When tetragonal TlGaSb2 (P4/mmm, #123) is calculated with r2SCAN+rVV10, the density of states within about 0.2 eV of the Fermi energy is 0.459 states/eV per atom.
When WNbVSi6 (P2) is calculated with r²SCAN (remark: doubtful: the k-mesh, or the interpolation on it, may be too coarse), the density of states within about 0.2 eV of the Fermi energy is 0.345 states/eV per atom.
When a two-dimensional crystal of V3SnS8 is calculated with optB86b-vdW (remark: doubtful), the density of states within about 0.2 eV of the Fermi energy is 0.550 states/eV per atom.
We ran vdW-DF-cx on rock-salt YSe (at p = 3 GPa) and found that its density of states within about 0.2 eV of the Fermi energy is 0.471 states/eV per atom and its average Fermi velocity is 8.912 10⁵ m/s.
When trigonal TaNbMo2P4 (P3m1, #156) is calculated with r²SCAN, the density of states within about 0.2 eV of the Fermi energy is 0.435 states/eV per atom.
When cubic Li2RhGa (F-43m, #216) is calculated with rev-vdW-DF2, the density of states within about 0.2 eV of the Fermi energy is 0.337 states/eV per atom and the average Fermi velocity is 7.660 10⁵ m/s.
When TiNiGeSi (Pmn21) is calculated with LDA, the density of states within about 0.2 eV of the Fermi energy is 0.343 states/eV per atom.
When trigonal PtNbS2Se2 (P3m1, #156) is calculated with vdW-DF-cx, the density of states within about 0.2 eV of the Fermi energy is 0.614 states/eV per atom.
When rhombohedral Fe3Co (R-3m, #166) is calculated with LDA (remark: doubtful), the density of states within about 0.2 eV of the Fermi energy is 1.116 states/eV per atom.
When orthorhombic InCuO (Cmme, #67) is calculated with PBEsol+U (remark: doubtful), the density of states within about 0.2 eV of the Fermi energy is 0.049 states/eV per atom.
We ran PBEsol on rhombohedral Cu2PF (R-3m, #166) (at p = 6 GPa) and found that its density of states within about 0.2 eV of the Fermi energy is 0.294 states/eV per atom and its average Fermi velocity is 6.454 10⁵ m/s.
We ran TPSS on Hg2TeS (Ima2) and found that its density of states within about 0.2 eV of the Fermi energy is 0.363 states/eV per atom.